Simulation summary

compound & symmetry & functional & product of λ and the phonons' mean square energy [meV²] & logarithmic mean energy of the phonons that couple [meV] \\
\hline
cubic PdAs₂ & Pa-3 & PBEsol & 50 & 16.8 \\